First-principles data

optB88-vdW//rev-vdW-DF2 run on splitting of Al(C2H5)F2* into AlF2* + C2H5* on the mixed aluminum/rhodium-terminated RhAl(110) surface (remark: the same calculation in rev-vdW-DF2 missed its lab check) finished: forward barrier Ea,fwd, referenced to the adsorbed reactant = 0.85 eV, ETS relative to the gas-phase reactant = -1.18 eV
scalar-relativistic CCSD(T) run on an isolated pair of neutral Li and Ne atoms, lowest electronic state found, classical scattering by the repulsive part of the potential, by centre-of-mass energy (remark: not checked against measurements) finished: momentum-transfer cross section at 100 eV = 1.18 Å², momentum-transfer cross section at 300 eV = 0.467 Å², momentum-transfer cross section at 1000 eV = 0.150 Å², momentum-transfer cross section at 3000 eV = 0.0455 Å²
r²SCAN+rVV10 run on hydroxylated monoclinic HfO2(-111) slab with surface densities of 2.3 terminal OH, 2.3 bridging OH and 2.3 H2O per nm², etch step *Hf + *OH + HF(g) + HF(g) → *Hf-F + HF(g) + H2O(g) (HF turning OH into H2O, with a second HF as the proton's relay), 1.31 nm² surface cell finished: ZPE(separated products) − ZPE(separated reactants) = -0.01 eV
RPBE on rescaled r²SCAN geometries run on TiB2 [P6/mmm], O trapped at a vacancy of B (remark: not checked against measurements) finished: base-10 logarithm of the number of vacancies per host atom needed to bind half of the oxygen atoms at 100 °C = -43.8, base-10 logarithm of the number of vacancies per host atom needed to bind half of the oxygen atoms at 400 °C = -24.6, base-10 logarithm of the number of vacancies per host atom needed to bind half of the oxygen atoms at 800 °C = -15.7
PBE0-D3(BJ)/SMD//B3LYP-D4 run on aqueous cleavage of the Si-O bond of Si(OH)3-OH by HO2⁻ (keeping its O-O bond), associative pathway, 3 additional explicit waters, etchant concentration 1 mol/L (remark: this method missed its lab check; the change with temperature is unreliable) finished: log10 of the Eyring rate constant per bond (s⁻¹) at 80 °C and 1 M etchant = 3.5
LAK on r²SCAN geometries run on amorphous In-Zn-O with In:Zn = 1:3, O atom (bonded to 2 In and 2 Zn; 3.10 Å from the defect) at an O vacancy (charge +2; the missing O was bonded to 1 In and 3 Zn; nearest metals Zn at 2.0 Å, Zn at 2.3 Å, In at 2.6 Å, Zn at 2.7 Å and Zn at 3.3 Å) (remark: such values missed their lab check; a learned potential made the glass) finished: nuclear quadrupole coupling constant C_Q of ¹⁷O = 1.22 MHz
LAK on r²SCAN geometries run on In-Ga-Zn oxide (amorphous, 5:1:3 metal atomic ratio), O atom (bonded to 2 In, 1 Ga and 1 Zn; 3.22 Å from the defect) at interstitial H (charge -1; as H on metal; nearest metals Zn at 1.7 Å, In at 2.0 Å, In at 3.0 Å, Zn at 3.1 Å and In at 3.5 Å) (remark: such values missed their lab check; a learned potential made the glass; usually not the lowest form at this charge) finished: nuclear quadrupole coupling constant C_Q of ¹⁷O = 1.84 MHz
PBE0-D3(BJ)//ωB97X-D3(BJ) run on gas-phase dissociative electron attachment e⁻ + OSiMe3 → SiMe3 + O⁻, parent molecule: trimethylsiloxyl radical (remark: not checked against measurements) finished: Eth (thermochemical, 0 K) = 3.47 eV